When an O atom (bonded to 1 In and 3 Zn; 3.48 Å from the defect) at interstitial H (charge -1; as a hydroxyl; nearest metals Zn at 2.4 Å, Ga at 2.4 Å, Ga at 2.5 Å, In at 2.7 Å and Zn at 2.7 Å) in amorphous InGaZnO4 (cooled at 270 K/ps) is calculated with DFT-r2SCAN (remark: not checked against measurements; a learned potential made the glass; the structure isn't a minimum in HSE06; it may ionize in a larger cell; metals trap two of the electrons, and in HSE06 such forms are almost never as stable as charge +1; without the cell's charged background, about 0.2 eV higher per unit of positive charge; with the core hole its sign may differ), the initial-state O 1s core-level binding energy shift relative to the O average in the defect-free film is 0.15 eV and the defect-induced initial-state shift in the O 1s binding energy of the same atom is -0.17 eV.